Simulation summary

monoclinic HfO2 [P21/c], Sc on Hf's site next to Ta on Hf's site, charge -1, spin 1/2, about C1 symmetry, nucleus: Sc with 7 O at 2.06 to 2.34 Å, part of the defect, 3.25 Å from the atom with the most spin by r2SCAN on HSE06 geometries -> net unpaired spin inside the atomic Voronoi polyhedron 0.003 electrons
Al-substituted polar orthorhombic Hf0.25Zr0.75O2 with Al on 12.5% of cation sites and 3.12% of the O sites vacant to compensate it, stress-free, one quasi-random Zr21Hf7Al4O62 cell, single domain, axis 1 the long one and 3 along the polarization as counted from fluorite by r2SCAN+rVV10 (remark: not checked against measurements; a more distorted form of the stress-free polar phase is lower; functionals disagree widely) -> e33 -3.48 C/m2
gas-phase dissociation Cu(acac)(thf) → Cu(acac) + THF, acac: acetylacetonato, thf: tetrahydrofuran by PBE0-D3(BJ)//ωB97X-D3(BJ) (remark: not checked against measurements) -> D_0 0.86 eV
amorphous SiO2 with 4.1 OH/nm², band of the rock of CH3 bonded to Si (mixed with the symmetric Si-O stretch of O bonded to two Si; the highest in wavenumber of 3 such; 2 modes per cell) at the reacting site after the step O-H* + O-SiMe2(NMe2)* → (O)2SiMe2* + HNMe2 (earlier: SiMe2(NMe2)2 binds at O-H and loses NMe2 as HNMe2), 1.5 nm² cell by rev-vdW-DF2 (remark: such values missed their lab check in r2SCAN+rVV10; one small patch, and a learned potential made the glass; the product may have lower forms) -> mean harmonic wavenumber weighted by IR intensity 850 cm^-1
solid Pt(C11H21N2)(allyl) (C11H21N2 has SMILES CC(=CC(C)=NC(C)C)[N-]C(C)C), molecular crystal, space group P21/c, 4 formula units per primitive cell, hypothetical packing copied from the Pd analogue by rev-vdW-DF2 (remark: this method missed its lab check on differences between like compounds; this functional's sublimation energies depend on the pseudopotentials) -> electronic energy change on sublimation (no vibrational terms) 122.4 kJ/mol, Δ_subH at 298 K (approximated by static Δ_subE − 2RT) 117.5 kJ/mol, energy required to separate the crystal into isolated molecules frozen at their crystal geometry 123.6 kJ/mol, molecular relaxation energy (gas-phase minimum minus isolated molecule at its crystal geometry) -1.2 kJ/mol
4H-SiC [P63mc], N on C's site next to Si on C's site, 4H polytype, charge 0, spin 1/2, on the hexagonal site of C and the quasi-cubic site of C, about Cs symmetry, nucleus: Si with 3 C at 1.87 to 1.90 Å and 1 N at 1.88 Å, 2.78 Å from the atom with the most spin by r2SCAN on HSE06 geometries (remark: this charge is never the stable one) -> net unpaired spin inside the atomic Voronoi polyhedron 0.095 electrons
initially unpassivated silver (111) surface with oxygen adsorbed to an areal density of 1.2 atoms/nm², 0.86 nm² cell by r2SCAN+rVV10 (remark: from a provisional projection) -> mean ICOHP of the intact Ag–Ag back bonds before modification, for surface Ag bonded to 1 O of the added atoms -0.62 eV, mean ICOHP per intact Ag–Ag back bond in the modified surface, surface Ag carrying 1 added O -0.54 eV
GaN, defect pair of Ca incorporated on the Ga sublattice and In incorporated on the Ga sublattice, charge +1, spin 1, about Cs symmetry, nucleus: N with 4 Ga at 1.93 to 1.95 Å, 2.89 Å from the atom with the most spin, mean of 2 alike by HSE06 hybrid DFT -> isotropic hyperfine parameter A_iso of ¹⁴N 1.97 MHz, nitrogen-14 anisotropic hyperfine parameter (A∥ − a)/2 1.89 MHz, e²Qq/h (¹⁴N) 0.32 MHz, EFG asymmetry parameter η 0.47, net unpaired spin inside the atomic Voronoi polyhedron 0.067 electrons, site-projected net spin of s character (PAW sphere) 0.002 electrons
rutile GeO2 [P42/mnm], Rh on Ge's site, net spin 1 μB at charge 0 and 0 μB at charge -1 by r2SCAN meta-GGA -> total mass-weighted distortion ΔQ (0/-1) 0.77 amu^½ Å, max. atomic displacement, 0/-1 0.05 angstrom
Al3GaP4 [P-43m, cubic], Zn interstitial, an ordered alloy by HSE06 hybrid DFT -> d_min(Zn–P), q = +2 2.39 angstrom
Ta diffusion along the bcc Mo Σ3[1-10](112) STGB by r2SCAN meta-GGA (remark: this method missed its lab check) -> substitutional tantalum energy relative to the most stable tantalum state there 0.00 eV, energy of the Ta–vacancy pair on the Mo lattice sites above the Ta ground-state configuration there 2.68 eV
a-InGaZnO (In:Ga:Zn = 4:1:1), H atom (neighbours Ga at 1.65 Å (which has 3 O), In at 2.09 Å (5 O); nearest O at 2.64 and 2.67 Å) at an O vacancy holding one H (charge +1; as H on metal; the missing O was bonded to 2 In, 1 Ga and 1 Zn; nearest metals Ga at 1.9 Å, In at 2.3 Å, Zn at 2.5 Å, In at 2.7 Å and In at 3.9 Å) by LAK on r2SCAN geometries (remark: such values missed their lab check, which had only other elements; a learned potential made the glass) -> ²H QCC (C_Q) 0.071 MHz, EFG asymmetry parameter η 0.17